A sheet of Ga4Se3S was studied in DFT-PBEsol (remark: doubtful: the cell and its end members may not have kept one structure), where its alloy formation energy referenced to the corresponding GaS and GaSe sheets equals 2.847 meV atom⁻¹.